Calculated properties

| compound | space group | case | method | remark | result |
|---|---|---|---|---|---|
| LaPd₆Bi | P4/mmm | Li replacing Pd (LiPd) (next to 4 La and 8 Pd), sublattice concentration 1/24 | r²SCAN | - | ΔE_sub 0.69 eV |
| HfNi2Si2 | P4/nmm | (100) surface, 7.4 Å film | r²SCAN | - | electronic density of states near the Fermi level (within about 0.2 eV) 0.548 states/eV per atom |
| In₆SnP₄As₂Sb | C2 | middle impurity pair | GGA-PBEsol | doubtful: the reference from which the result counts may be unsound | pairwise interaction energy ΔE_int (positive = repulsive) 0.006 eV |
| SrPd4Si2 | P42/mnm | neutral Pd vacancy, 28-atom cell, from the pure elements | MACE-MPA-0 (machine-learned potential) | - | E_f 1.83 eV |
| Pd₅Se(100) surface | C2/m | 3.8 Å thin film | PBEsol+DMFT | - | max. long-lived d moment (PM state) 0.136 μB; max. d-shell μ_inst 0.729 μB; quasiparticle mass enhancement 1.235 |
| K₂HgSeTe(100) surface | P2₁/m | 15.9 Å thin film | HISS+SOC | doubtful: it includes the strain energy of another functional's geometry | surface formation energy 0.10 J/m² |
| Rb2ZrBrCl5 | I4mm | - | LDA | doubtful | electron effective mass m* 1.16 m₀ |
| Ag₆TeO₆(11-20) surface | R-3 | 10.3 Å thin film | GGA-PBEsol | - | surface formation energy 0.67 J/m² |
| Y₄PtZn₂Al(11-20) surface | R-3m | 9.9 Å thin film | r²SCAN | - | mean nearest-neighbour (NN) spacing 2.934 Å; film thickness measured between the outermost atomic centers 7.993 Å; closest atom–atom distance 2.783 Å |
| Cu₂InSb | Pmc2₁ | - | HSE | - | V/N 18.8 A^3/atom |
| TaRuCoGa | F-43m | - | GGA-PBEsol | - | Debye temperature ΘD from the average sound velocity 336.4 K |
| LaY₃Te₄ | Cmmm | - | rev-vdW-DF2 | - | electronic density of states near the Fermi level (within about 0.4 eV) 0.599 states/eV per atom |
| MgIn₈Bi₆ | R-3 | neutral interstitial In (Inᵢ), supercell of 30 atoms | r²SCAN | - | max. displacement of host atoms 0.898 Å |
| WGe₂(100) surface | Pnma | 9.5 Å thin film | GGA-PBEsol | - | electronic density of states near the Fermi level (within about 0.2 eV) 0.635 states/eV per atom |
| moncheite (PtTe₂) | - | - | r²SCAN+rVV10 | - | electronic density of states near the Fermi level (within about 0.4 eV) 0.367 states/eV per atom |
| Pt₃Cu₅ | Cmmm | neutral Cu on the Pt site (CuPt) (next to 8 Cu and 4 Pt), 32-atom cell, Pt-rich growth conditions | HSE | doubtful: it includes the strain energy of another functional's geometry | E_f 0.13 eV |
| YScN₂ | I4₁/amd | - | HISS | - | calculated VBM–CBM gap 1.54 eV |
| SnGeSi(010) surface | Imma | H-passivated thin film, t = 6.3 Å | HSE | - | electron affinity (EA) 3.46 eV |
| Ca₂Pb₄Te₂Se₃S | Pmmm | - | r²SCAN-L | - | electron effective mass m* 0.23 m₀ |
| Sr₂IrAuIn₄(010) surface | Amm2 | 11.2 Å thin film | HSE | - | electronic density of states near the Fermi level (within about 0.2 eV) 0.526 states/eV per atom |
| Ca₂CoC₂N₂ | C2/c | Mn replacing Co (MnCo), sublattice concentration 1/4 | GGA-PBEsol | doubtful: it relaxed to a cell whose proportions differ from the given one's by over 8% | electronic density of states near the Fermi level (within about 0.4 eV) 0.244 states/eV per atom; spin polarisation near the Fermi level 3.27 %; total spin magnetic moment of the cell 0.560 μB; largest on-site spin moment 0.155 μB |
| pyrite-type GeN₂(110) surface | - | 6.6 Å thin film | r²SCAN | - | electron work function 5.05 eV |
| Cs₄K₄Te₃Se | I4mm | - | GGA-PBEsol | - | Voigt–Reuss–Hill shear modulus 5.67 GPa; modulus of elasticity (Hill average) 14.98 GPa; highest Γ-point phonon frequency of the simulation cell 147.7 1/cm; formation energy referenced to the P4/nmm phases of CsKSe and CsKTe 5.396 meV per atom; Poisson's ratio (Voigt–Reuss–Hill average) 0.321; polycrystalline longitudinal sound velocity 2.430 km/s |
| Rh₃Ni₄(001) surface | I4/mmm | 12.2 Å thin film | r²SCAN+rVV10 | doubtful: it includes the strain energy of another functional's geometry | surface formation energy 2.77 J/m² |